DFT results

- ordered Mg0.25Zn0.75O (P3m1), N on the O site (N_O) (site 1 of 4), 1 in 16: GGA-PBE (remark: doubtful: the moment doesn't fit the electron count, so bands are partly filled on this k-mesh) total spin magnetic moment of the cell 0.750 Bohr magnetons, maximum local spin moment 0.265 Bohr magnetons
- Sc3Y2N5 (I4/mmm), neutral missing Sc atom (v_Sc) (site 2 of 2), 50-atom cell: GGA-PBE total spin magnetic moment of the cell 0.915 Bohr magnetons, maximum local spin moment 0.139 Bohr magnetons
- 3C-SiC (F-43m), neutral Li interstitial, 54-atom cell: r²SCAN (remark: doubtful) total spin magnetic moment of the cell 0.239 Bohr magnetons, maximum local spin moment 0.002 Bohr magnetons
- TaFe2 (Fd-3m), neutral antisite Fe on the Ta sublattice (Fe_Ta), 24-atom cell: LAK (remark: doubtful) total spin magnetic moment of the cell 36.63 Bohr magnetons
- ordered Hf0.5Ti0.5O2 (P2_1/m), neutral F at an interstitial site (F_i), 24-atom cell: GGA-PBEsol total spin magnetic moment of the cell 1 Bohr magnetons, maximum local spin moment 0.169 Bohr magnetons
- NiO (R-3m), Cu on the Ni site (Cu_Ni), 1 in 14: PW91 total spin magnetic moment of the cell 1 Bohr magnetons, maximum local spin moment 1.324 Bohr magnetons
- gamma-Si3N4, neutral missing N atom (v_N), 28-atom cell: WC (remark: doubtful) total spin magnetic moment of the cell 0.291 Bohr magnetons, maximum local spin moment 0.090 Bohr magnetons
- SnGeSi4N8 (Pm), C on the N site (C_N) (site 3 of 8), 1 in 16: SCAN total spin magnetic moment of the cell 1 Bohr magnetons, maximum local spin moment 0.393 Bohr magnetons
- B6P (R-3m), S on the P site (S_P), 1 in 4: LAK total spin magnetic moment of the cell 1 Bohr magnetons, maximum local spin moment 0.368 Bohr magnetons
- CrO3 (Ama2), N on the O site (N_O) (site 3 of 3), 1 in 24: r2SCAN+rVV10 total spin magnetic moment of the cell 1 Bohr magnetons, maximum local spin moment 0.565 Bohr magnetons
- Ge3Si5 (Pm), neutral Ge vacancy (site 1 of 3), 32-atom cell: GGA-PBEsol (remark: doubtful) total spin magnetic moment of the cell 0.321 Bohr magnetons, maximum local spin moment 0.044 Bohr magnetons
- InAlAsSb (Pmm2), neutral antisite Sb on the Al sublattice (Sb_Al), 32-atom cell: GGA-PBE (remark: doubtful) total spin magnetic moment of the cell 0.249 Bohr magnetons, maximum local spin moment 0.034 Bohr magnetons